First-principles data

crystal	system	method	remark	local magnetic moment on the Ni solute [Bohr magnetons]
Ni-doped Σ7 (321)[1̄11] symmetric tilt grain boundary of fcc Rh	replacing Rh, 3.7 solute atoms per nm²	GGA-PBEsol	the functionals differ on the solute's moment	0.00